{"formula": "tetragonal ordered CdS0.8Te0.2", "sg": "I-4m2", "xc": "DFT-PBEsol", "cell volume per atom [Å³/atom]": 26}
{"formula": "orthorhombic ordered Hf0.75Zr0.25O2", "sg": "Pmm2", "case": "nitrogen-for-oxygen substitution (site 2 of 6), 3.12% N doping", "xc": "DFT-PBEsol", "lattice constant a [angstrom]": 3.605, "unit-cell parameter b [angstrom]": 7.091, "unit-cell parameter c [angstrom]": 5.196, "mean dopant–neighbour distance over the 2 closest atoms [angstrom]": 2.104, "volume change per atom [%]": 0.750}
{"formula": "monoclinic RuZrSr2O6", "sg": "C2/m", "xc": "MACE-MPA-0 (machine-learned potential)", "cell volume per atom [Å³/atom]": 13}
{"formula": "(100) monoclinic Nb2CO2Se surface", "sg": "P21", "case": "10.9 Å thin film", "xc": "DFT-PBEsol", "electron affinity χ [eV]": 5.9}
{"formula": "Ti3Al", "sg": "P63/mmc", "case": "(0001) surface, 11.5 Å film", "xc": "DFT-PBE", "remark": "doubtful: it includes the strain energy of another functional's geometry", "surface energy per unit area [J/m2]": 2.0}
{"formula": "rhombohedral Hg2Cd2SeTe3", "sg": "R3m", "xc": "PET-OMAD-S (machine-learned potential)", "formation energy per atom [eV/atom]": -0.3}
{"formula": "Ru2P", "sg": "Fm-3m", "case": "(111) surface, 15.8 Å film", "xc": "MACE-MPA-0 (machine-learned potential)", "surface energy per unit area [J/m2]": 1.7}
{"formula": "NaBaBi", "sg": "P-62m", "xc": "HSE06@PBE", "calculated min. direct gap [eV]": 0.966}